DFT results

InN (10-10) surface, otherwise clean, reaction Cl* + H* → HCl(g) (recombinative desorption) at two top atoms that face each other across a trough (In-Cl and N-H), 1.61 nm² cell; HSE06-D3(BJ)//r2SCAN+rVV10 (remark: not checked against measurements); E_rxn to fully separated products 3.22 eV
amorphous Ga-Zn oxide (Ga:Zn = 1:2), Zn atom (with a share of the trapped electrons; neighbours O at 1.89, 2.03 and 2.28 Å; nearest metal Zn at 2.47 Å; 3.88 Å from the defect) at interstitial H (charge -1; as a hydroxyl; nearest metals Zn at 2.4 Å, Zn at 2.4 Å, Zn at 2.7 Å, Zn at 2.9 Å and Ga at 3.3 Å); r²SCAN (remark: a learned potential made the glass; metals trap two of the electrons, and in HSE06 such forms are almost never as stable as charge +1; includes a lasting rearrangement of the glass); s-electron gain inside the atomic sphere vs. the same atom with no defect 0.09
Al3Sc (space group Pm-3m), randomly distributed substitutional Sb on Al sites, 12.0 per 100 lattice sites, or 16% of the Al sites; GGA-PBEsol; typical nearest-neighbour Sb–Sb separation 3.20 Å; typical separation of Sb from its nearest Sc neighbour 2.90 Å; typical separation of Sb from its nearest Al neighbour 2.91 Å; typical nearest-neighbour Sc–Sc separation 4.11 Å; typical separation of Sc from its nearest Al neighbour 2.88 Å; typical nearest-neighbour Al–Al separation 2.82 Å
lanthanum and niobium co-doped o-HfO2 (Pbcn), dopant contents 6.25% La and 6.25% Nb of cation sites, clamped to the polar phase's (001) plane at -2% biaxial strain, in its own lowest orientation, one quasi-random Hf28La2Nb2O64 cell; r2SCAN+rVV10 (remark: not checked against measurements); shortest lattice parameter of the pseudocubic cell 4.957 Å; pseudocubic lattice parameter bpc, with apc ≤ bpc ≤ cpc 5.152 Å; largest of the three pseudocubic cell lengths 5.643 Å
the aqueous cleavage of the Si-C bond of Si(OH)3-CH3 (a cluster model of a low-k organosilicate) by acid hydrolysis with H3O⁺, no further explicit waters, etchant at 1 mol/L, direct path with no adduct; LC-ωPBE-D3(BJ)/SMD//B3LYP-D4 (remark: this method missed its lab check; with so few waters the separated reactants lie too high, so the etchant seems too reactive); G_rel of the first TS (H transfer) at 25 °C, referenced to the free reactants 118.4 kJ mol⁻¹; free energy ΔG_int at 25 °C of the reaction intermediate prior to bond scission relative to the free reactants 104.1 kJ mol⁻¹; Gibbs energy of the second transition state relative to the separated reactants (Si-O forms and Si-C breaks, 25 °C) 120.4 kJ/mol; G_rel of the product complex (25 °C, reference: infinitely separated reactants) -36.9 kJ mol⁻¹
GaN(10-10), with one F on each top Ga and one H on each top N, O atom (in Cl2MoO2; bonded to Mo) of reacted MoO2Cl2 (turned into Cl2FMoO2 (with F from the slab, on F and Ga)), coverage 1.01 per nm²; PBEsol ΔSCF on r2SCAN+rVV10 geometries (remark: its lab check passed, but had no case like this; other products may be lower); EB(O 1s) (adsorbate-free surface E_vac = 0, calibrated to one experimental line) 537.52 eV
the reaction SiH3CH3* → SiH2CH3* + H* on Co/Si-terminated CoSi(100) precovered with 6.8 CH3 per nm², 1.17 nm² cell; optB88-vdW//rev-vdW-DF2 (remark: the same calculation in rev-vdW-DF2 missed its lab check on clean surfaces' barriers; the layer rearranges into a higher form than its reference, and a lower one may exist); reaction barrier measured from the adsorbed reactant 0.22 eV; Ea of the reverse step, with the products adsorbed apart as the reference 0.36 eV; difference in gas-referenced transition-state energy between the covered and clean surfaces (covered − clean) 0.65 eV
a-SiO2 surface at a coverage of 4.1 F nm⁻², etch step (*O)2SiF2 + CHF3(g) → (*O)SiF3 + *OCHF2 (CHF3 breaking the Si-O back bond; once the site has reacted with 1 HF), at the Si that starts bonded to F at 1.56, F at 1.57, O at 1.60 and O at 1.60 Å, whose 1.60 Å bond breaks, 1.45 nm² cell; transition-state theory on RPBE//r2SCAN+rVV10 (remark: r2SCAN+rVV10 missed its lab check on barriers; one patch of a glass that a learned potential made; one site of one small amorphous model; the surface is metastable, as it has a lower form); base-10 logarithm of the reaction rate in s⁻¹ per unoccupied site, starting from the gaseous reactant at 1 Torr and 25 °C -50.2; base-10 logarithm of the reaction rate in s⁻¹ per unoccupied site, starting from the gaseous reactant at 1 Torr and 250 °C -28.1; base-10 logarithm of the reaction rate in s⁻¹ per unoccupied site, starting from the gaseous reactant at 1 Torr and 600 °C -16.1
sinoite (N2OSi2), Al atom occupying a Si lattice site complexed with an Al atom occupying a Si lattice site, charge -1, spin 1/2, about C1 symmetry, nucleus: Si with 1 O at 1.62 Å and 3 N at 1.71 to 1.73 Å, 1.73 Å from the atom with the most spin; PBEsol on HSE06 geometries (remark: the isotropic part lacks core polarization); A_iso(²⁹Si) 23.7 MHz; anisotropic ²⁹Si hyperfine constant b (A∥ = a + 2b) -0.45 MHz
MoSi2 (space group I4/mmm), randomly distributed substitutional Mo on Si sites, 5.8 per 100 lattice sites, or 9% of the Si sites, begun with parallel moments; r2SCAN on PBEsol geometries (remark: run without spin, though such a defect may be magnetic; this functional tends to overestimate metals' moments; relaxed without spin); Fermi-level DOS per atom 0.23 states/(eV atom)
the reaction cyclo[C(CF3)CHC(CF3)OSiO]* → SiOC(CF3)(CHC(CF3)(O))* on Cu(111); r2SCAN+rVV10//rev-vdW-DF2 (remark: not checked against measurements); reaction energy for separately adsorbed reactants and products 0.73 eV
indium gallium oxide (amorphous, 1 In per 2 Ga), O atom (bonded to 1 In and 2 Ga at 1.84 to 2.05 Å), defect-free, quenched sample 6; HSE06 on r2SCAN geometries (remark: such values missed their lab check; a learned potential made the glass); oxygen-17 quadrupolar coupling C_Q 5.37 MHz
a-InGaZnO (In:Ga:Zn = 3:1:2), Zn atom (bonded to 4 O; 3.82 Å from the defect) at an O vacancy with one H 2.8 Å away (charge -1; as H on metal; the missing O was bonded to 1 In, 1 Ga and 2 Zn; the metals nearest to the vacant site are Ga at 1.5 Å, In at 1.8 Å, Zn at 2.7 Å, Zn at 2.9 Å and Zn at 3.0 Å); HSE06 on r2SCAN geometries (remark: such values missed their lab check; a learned potential made the glass; it may ionize in a larger cell; metals trap two of the electrons, and in HSE06 such forms are almost never as stable as charge +1); electric quadrupole interaction constant C_Q(⁶⁷Zn) 23.6 MHz
polar orthorhombic HfO2 (space group Pca21), Sr atom occupying a Hf lattice site complexed with a N atom occupying an O lattice site, in its lowest form at each charge; r²SCAN (remark: the supercell may bias an open shell's anisotropy; not checked against measurements); strain derivative of the formation energy in charge state 0 under tensile biaxial strain in the (001) plane -236 meV/%; strain coefficient of the formation energy for uniaxial stress along [100], tension positive, charge state q = 0 -95 meV/%
N at an O vacancy near the interface of amorphous Al2O3 with SnO(001), 1.1 Å into the amorphous Al2O3 from interface 1; r2SCAN+rVV10 (remark: one site in one model; shallow levels aren't counted); equilibrium defect charge state across the full band gap of SnO -1 e
1H-MoSe2 monolayer (free-standing) with one upper-face Se replaced by O, plus one He atom; rev-vdW-DF2 on r2SCAN+rVV10 geometries (remark: r2SCAN+rVV10 missed its lab check on the few such cases measured); signed depth of the upper-side physisorption well (negative if bound) -0.032 eV